Calculated properties

Si-Si bond cleavage in Si(OH)3-SiH3 (a cluster model of silicon) by HF in aqueous solution (explicit solvation by 4 further H2O, 1 mol dm⁻³ etchant, by an associative mechanism) was studied in ωB97M-V/SMD//B3LYP-D4 (remark: this method missed its lab check), where its Gibbs energy of the product complex relative to the separated reactants (25 °C) equals -117.3 kJ/mol.
A surface N atom (bonded to 5 Ti, and to Hf of the adsorbate; 0.2 Å above the adsorbate-free surface's top heavy atom) beside the adsorbed product of the step Hf(NEtMe)4 → Hf(NEtMe)3* + NEtMe* on pristine TiN(100) (surface coverage 0.86 nm⁻²) was studied in PBEsol ΔSCF on r2SCAN+rVV10 geometries (remark: its lab check passed, but had no case like this; the product may have lower forms; the hole is probably overscreened in this small cell), where its core-level N 1s binding energy (from the Fermi level, calibrated to one measured line) equals 397.66 eV and its core-level N 1s binding-energy shift (relative to the substrate's own line) equals 0.22 eV.
Within PBEsol ΔSCF on r2SCAN+rVV10 geometries, a Hf atom (in C6H16HfN2; bonded to 2 N, and to 3 O of the surface) of the adsorbed product of the step O-H* + O-Hf(NEtMe)3* → (O)2Hf(NEtMe)2* + HNEtMe (earlier: Hf(NEtMe)4 binds at O-H and loses NEtMe as HNEtMe) on hydroxylated α-Al2O3(0001) surface with 15.3 bridging OH groups per nm² (surface coverage 0.73 nm⁻²) (remark: its lab check passed, but had no case like this; its calibration, in a metal, may not carry over; the product may have lower forms; less sure for a transition metal in a compound) is found to have a core-level Hf 4f7/2 binding energy (from the vacuum level of the adsorbate-free surface, calibrated to one measured line) of 19.42 eV.
The reaction O-[C6H15Si]* + MoCl5 → O-MoCl4* + [C6H15Si]Cl at a full inhibitor layer of (tert-butyl)(dimethylamino)dimethylsilane (bound by SiMe2(tBu)(NMe2) + H* → SiC6H15* + C2H7N; 2.1 per nm²), less one molecule per cell, on amorphous SiO2 with 4.1 OH per nm² (1.45 nm² cell, gas at 10 Pa) was studied in transition-state theory on optB88-vdW//r2SCAN+rVV10 (remark: not checked against measurements; one patch of a glass that a learned potential made; the slab has a lower form; with estimated vibrations), where its log10 of the rate constant of the reaction from the adsorbed state in s⁻¹ (400 °C) equals -0.1.